Computed values

An O atom (bonded to 2 Ga and 1 Zn; 2.81 Å from the defect) at interstitial H (charge -1; as a hydroxyl; nearest metals Zn at 2.5 Å, Ga at 2.7 Å, Zn at 2.7 Å, In at 2.8 Å and Zn at 2.8 Å) in amorphous form of InGaZnO$_{4}$ was studied in r2SCAN (remark: not checked against measurements; a learned potential made the glass; metals trap two of the electrons, and in HSE06 such forms are almost never as stable as charge +1; includes a lasting rearrangement of the glass; without the cell's charged background, about 0.2 eV higher per unit of positive charge; with the core hole its sign may differ), where its initial-state oxygen 1s core-electron binding energy minus its mean value in the film without defects equals 0.69 eV and its initial-state ΔBE(O 1s) vs. the same atom without the defect equals 0.23 eV. Within rev-vdW-DF2, the reaction CuCl* + Al* → AlCl* + Cu* on Cu(111) (remark: the saddle is only one stage's, and another may be higher; DFT didn't follow the whole path) is found to have a Cu-Cl separation at the saddle point for the dissociating bond of 2.10 Å, a transition-state Cl–Al distance for the bond being formed of 4.05 Å, a rigid-slab imaginary frequency at the first-order saddle point, given as a positive number of 25 1/cm and a net QTAIM charge on the adsorbate in the transition state of 0.51 e. Within r2SCAN ΔSCF on r2SCAN+rVV10 geometries, a surface Hf atom (bonded to 7 O; 2.5 Å below the adsorbate-free surface's top heavy atom) beside intact adsorbed AlMe3 on amorphous HfO2 with 6.7 OH per nm² (coverage 0.84 per nm²) (remark: its lab check passed, but had no case like this; one small patch, and a learned potential made the glass; a bond of the surface opens; less sure for a transition metal in a compound) is found to have a Hf 4f7/2 core-level shift with respect to the substrate line of 0.62 eV, an initial-state term of ΔE$_{B}$(Hf 4f7/2) relative to the substrate line of 0.46 eV and a Hf 4f7/2 final-state shift vs. the substrate line of 0.16 eV. An In atom (bonded to 6 O; 3.83 Å from the defect) at an O vacancy holding one H (charge -1; as H on metal; the missing O was bonded to 1 In and 2 Zn; nearest metals Zn at 1.8 Å, Zn at 2.0 Å, In at 2.2 Å, In at 3.2 Å and Zn at 3.3 Å) in amorphous In-Zn-O with In:Zn = 1:2 was studied in r2SCAN (remark: not checked against measurements; a learned potential made the glass; it may ionize in a larger cell; metals trap two of the electrons, and in HSE06 such forms are almost never as stable as charge +1; without the cell's charged background, about 0.2 eV higher per unit of positive charge; with the core hole its sign may differ), where its initial-state indium 1s core-electron binding energy minus its mean value in the film without defects equals -0.33 eV and its initial-state ΔBE(In 1s) vs. the same atom without the defect equals -0.17 eV. The etch step (*Si)3SiF + HF(g) + HF(g) → (*Si)2SiF2 + *SiH + HF(g) (HF breaking the Si-Si back bond, with a second HF as the proton's relay) on Si(111):H with one H per top Si (1.15 nm² cell) was studied in r2SCAN+rVV10, where its d_Si-F (new bond, product) equals 1.61 Å and its d_Si-H (new bond, product) equals 1.50 Å. the gas-phase DEA reaction FeCl(CO)$_{2}$ + e⁻ → Fe(CO)$_{2}$ + Cl⁻ was studied in CCSD(T)//ωB97X-D3(BJ) (remark: not checked against measurements; a ground state's spin is unsure; spin-contaminated), where its thermodynamic threshold (T = 0 K) equals 0.47 eV. Within r2SCAN+rVV10, the reaction F(g) → F(surface) on F/InP(110) with 5.4 F atoms nm⁻² adsorbed on the originally clean surface (1.47 nm² cell) (remark: this method missed its lab check on metals; a rebuilt layer, which a real surface needn't reach) is found to have an average reaction energy from zero to this coverage of -4.41 eV. Within RPBE on r2SCAN geometries, a Zn dopant on a Ni site in NiAl in Pm-3m (rich limits set by the pure elements or spontaneous vacancies, ignoring other compounds) (remark: not checked against measurements) is found to have a solution energy of Zn under Ni-rich conditions, relative to bulk Zn of 1.41 eV and a solution energy of Zn under Al-rich conditions, relative to bulk Zn of 0.37 eV. Within PBEsol, a single Ag adatom on TiN(111), with a full layer of NH in the places of the next N (unreacted with the surface) (remark: the same calculation in r2SCAN+rVV10 missed its lab check; an idealized termination) is found to have a binding energy relative to the free atom (positive = bound) of 0.71 eV. Within scalar-relativistic PBE0, the Cl + Mo system (two neutral atoms in free space) (lowest electronic state found, relative to the separate atoms) (remark: not checked against measurements) is found to have an interatomic potential at 1.2 Å of 47.56 eV, an interatomic potential at 1.3 Å of 30.11 eV, an interatomic potential at 1.4 Å of 18.72 eV, an interatomic potential at 1.5 Å of 11.00 eV, an interatomic potential at 1.6 Å of 5.653 eV and an interatomic potential at 1.8 Å of -0.406 eV. Within ωB97M-V/C-PCM//B3LYP-D4 with no outer waters and a literature proton hydration energy, the solution-phase equilibrium [Ga(C$_{2}$HO$_{4}$)(H$_{2}$O)$_{5}$]²⁺ ⇌ [Ga(C$_{2}$O$_{4}$)(H$_{2}$O)$_{4}$]⁺ + H⁺ + H$_{2}$O (solvent: water) (ligand, in any protonation state: oxalate) (remark: the same calculation in ωB97M-V/SMD missed its lab check) is found to have an ionisation constant pKa at 25 °C of -11.4. Al(Me-amd)(CH3) adsorbed on Ni(111) (Me-amd: N,N'-dimethylacetamidinate) was studied in rev-vdW-DF2, where its intra-adsorbate C–C bond length equals 1.51 Å. Within HISS, hydrogen interstitial (H_i) in a-In-Ga-Zn-O with In:Ga:Zn = 3:2:1 (mean over samples) (remark: a learned potential made the glass; the activation energy is too high, to judge by measurements) is found to have an activation energy for long-range migration out of the deepest trap site, charge +1 of 1.39 eV. Within PBE0-D3(BJ)/SMD//B3LYP-D4 with no outer waters, the solution-phase reaction H$_{4}$SiO$_{4}$ + [Sn(OH)$_{6}$]²⁻ → H$_{2}$O + [Sn(H$_{3}$SiO$_{4}$)(OH)$_{5}$]²⁻ (solvent: water) (ligand, in any protonation state: silicate) (remark: not checked against measurements, and ωB97M-V/SMD's mean absolute error on binding constants is 8.1 log units) is found to have a logarithmic equilibrium constant log K at 25 °C of 6.5. Within HSE06-D3(BJ)//r2SCAN+rVV10, tricarbonyl(cycloheptatriene)molybdenum adsorbed on a full inhibitor layer of bis(dimethylamino)dimethylsilane (bound by SiMe2(NMe2)2 + H* → SiC4H12N* + C2H7N; 1.8 per nm²), less one molecule per cell, on non-crystalline Al$_{2}$O$_{3}$ with 7.2 surface OH groups per square nanometer (1.11 nm² cell) (remark: not checked against measurements; includes a rearrangement of the surface; one patch of a glass that a learned potential made; the slab has a lower form) is found to have an energy change on adsorption of the intact molecule (negative if bound) of -1.12 eV. initially bare AlN(10-10), after adsorbing 19.4 F per nm² (0.93 nm² cell) was studied in r2SCAN+rVV10 (remark: a rebuilt layer, which a real surface needn't reach), where its valence band maximum of the slab's upper half relative to vacuum equals -7.02 eV and its conduction band minimum of the slab's upper half relative to vacuum equals -3.76 eV. Within CCSD(T)//ωB97X-D3(BJ), gaseous MoCl4(NH2) (name: amidotetrachloromolybdenum) (remark: not checked against measurements; a large triples correction) is found to have an IP_vert of 9.00 eV. Within r2SCAN, ZnO:Be (8.33 cat%), layered hexagonal structure with the layers fixed flat (stress-free, one quasi-random Zn44Be4O48 cell) (remark: not checked against measurements) is found to have an energy relative to the wurtzite phase of 146.6 meV per formula unit. The reaction O-SiH2I* + NH2 → O-SiHI* + NH3 (hydrogen abstraction by a radical; following O-H* + SiH2I2 → O-SiH2I* + HI; the grafted Si is bonded to one O of the surface) on hydroxylated α-cristobalite SiO$_{2}$(101) (single silanols, 4.9 OH/nm²) (1.63 nm² cell) was studied in HSE06-D3(BJ)//r2SCAN+rVV10 (remark: not checked against measurements; no other adsorption site was searched), where its binding energy of the reactant to the surface (negative if bound) equals -0.60 eV. Within r2SCAN, V_OH defect (one H inside an O vacancy) in a-In-Ga-Zn-O with In:Ga:Zn = 1:4:1 (charge +1, with H bonded to Ga at 1.76 Å, Ga at 1.77 Å, and 2.67 Å from the nearest O) (remark: a learned potential made the glass; this method's wavenumbers just missed their lab check) is found to have a largest harmonic wavenumber of the hydrogen vibrations of 1309 1/cm and a net Bader charge of H of -0.47 e. Within PBEsol ΔSCF on r2SCAN+rVV10 geometries, a surface Zn atom (bonded to 3 O, and to N of the adsorbate; 0.2 Å above the adsorbate-free surface's top heavy atom) beside the adsorbed product of the step SiMe3(NMe2) → SiMe3* + NMe2* on clean wz-ZnO(10-10) surface (coverage 0.75 per nm²) (remark: its lab check passed, but had no case like this; its calibration, in a metal, may not carry over; the product may have lower forms) is found to have a BE(Zn 2p3/2) relative to E$_{vac}$ of the surface prior to adsorption (single-line experimental calibration) of 1026.75 eV. Within harmonic transition-state theory on r2SCAN+rVV10//rev-vdW-DF2, the reaction HCl* → Cl* + H* on Al/Sc-terminated Al3Sc(111) precovered with 8.6 Cl per nm² (1.16 nm² cell) (remark: the same calculation in rev-vdW-DF2 missed its lab check on clean surfaces' barriers) is found to have a log10(k$_{f}$/s⁻¹) at 200 °C of 9.3, a log10(k$_{f}$/s⁻¹) at 300 °C of 9.7, a log10(k$_{f}$/s⁻¹) at 400 °C of 9.9, a log10(k$_{rev}$/s⁻¹) at 300 °C, per site at unit coverages of -2.4 and a log10(reaction probability per collision from the gas) at 300 °C, site blocking by the layer ignored of -2.6. Within transition-state theory on ωB97M-V//r2SCAN+rVV10, (ethylcyclopentadienyl)(pyrrolyl)ruthenium adsorbed on non-crystalline TiO$_{2}$ with 4.1 surface OH groups per square nanometer (1.46 nm² cell, gas at 10 Pa) (remark: not checked against measurements; one patch of a glass that a learned potential made) is found to have a log10 of the fractional coverage of physisorbed or chemisorbed intact molecules in equilibrium with the gas at 250 °C, not counting reactions of 0.0. wurtzite-type AlN with magnesium substituted on 25% and zirconium on 25% of the cation sites (stress-free, one quasi-random Al24Mg12Zr12N48 cell) was studied in r2SCAN+rVV10, where its mean Born effective charge of aluminum at right angles to the c axis equals 2.66 e, its Z*$_{33}$(Al), mean, with axis 3 along c equals 2.79 e, its mean Born effective charge of magnesium at right angles to the c axis equals 1.89 e, its Z*$_{33}$(Mg), mean, with axis 3 along c equals 2.04 e, its mean Born effective charge of zirconium at right angles to the c axis equals 3.83 e and its Z*$_{33}$(Zr), mean, with axis 3 along c equals 4.30 e. the P + Ta system (two neutral atoms in free space) (lowest electronic state found, positive if the Ta end is positive) was studied in scalar-relativistic r2SCAN, where its dipole at 2 Å internuclear separation equals 3.76 D. a regular Si-O bond near the interface of nitrided SiO2 on 4H-SiC(11-20) (0.7 Å into the amorphous SiO2 from interface 1, total charge 0, reaction: Si-O + HF → Si-F + H-O) was studied in HSE06 (remark: one path at one site in one model; an end point may not be fully relaxed; the path dips below its end; not checked against measurements), where its final-state energy relative to the isolated neutral site and gas-phase HF equals 1.13 eV. Within B2GP-PLYP-D3(BJ)//ωB97X-D3(BJ), the gas-phase dissociative electron attachment e⁻ + GeH2(vinyl) → GeH(vinyl) + H⁻ (remark: not checked against measurements) is found to have a thermodynamic threshold (T = 0 K) of 1.74 eV. F adsorbed on clean Mo(110), coverage 21.5 nm⁻² (0.84 nm² cell) was studied in r2SCAN+rVV10 (remark: a rebuilt layer, which a real surface needn't reach; this method missed its lab check on level shifts), where its work function Φ equals 6.55 eV and its modification-induced work function change, ΔΦ equals 1.89 eV. Within HSE06, free-standing monolayer 2H-WSe2 (remark: such values missed their lab check) is found to have an E$_{VBM}$ − E$_{vac}$ of -5.47 eV. the elementary step *SiCl → *Cl + *Si on the Si-terminated tetragonal MoSi$_{2}$(112) surface was studied in RPBE//rev-vdW-DF2 (remark: not checked against measurements; the surface itself rearranges), where its reaction energy E$_{rxn}$, non-interacting separate adsorbates equals -0.62 eV. RuCp2 adsorbed on Ru(10-15) was studied in rev-vdW-DF2 (remark: some starts fell apart, so it may be short-lived), where its adsorption-induced change in zero-point energy equals -0.23 eV, its net charge of the adsorbed species by Bader analysis equals -0.65 e, its Δφ on adsorption at 1.69 nm² per adsorbate equals -0.59 eV and its highest harmonic wavenumber of the adsorbate equals 3119 1/cm. Within CCSD(T)//PBE0-D3(BJ), the gas-phase reaction HfCl3(NHEt) → HfHCl3 + HN=CHMe (remark: not checked against measurements; the saddle lies below the separated products) is found to have a one-step activation enthalpy at 298 K of 169.3 kJ mol⁻¹.